We ran r2SCAN on r2SCAN+rVV10 geometries on a surface Si atom (bonded to Cl and 2 Si, and to B of the adsorbate; 1.9 Å below the adsorbate-free surface's top heavy atom) beside reacted BH3 (inserted into a surface Si-Si bond) on Si(100)-(2×1):Cl with Cl–Si–Si–Cl dimers (surface coverage 0.85 nm⁻²) (remark: other products may be lower) and found that its Bader charge of Si (ground state) is 1.24 e and its Bader charge of Si (with the core hole, counting its charge) is -0.43 e.
We ran r2SCAN on r2SCAN+rVV10 geometries on a Si atom (in C3H9Si; bonded to 3 C, and to O of the surface) of reacted SiMe3Cl (split into C3H9Si (on O) and Cl (on La)) on La₂O₃(0001) (hexagonal phase, clean surface) (surface coverage 0.83 nm⁻²) (remark: other products may be lower; a little less sure, as it converged slowly) and found that its Bader charge of Si (with the core hole, counting its charge) is 2.23 e and its adsorbate's gain of Bader electrons with the core hole (which overstates the charge transfer) is 0.26.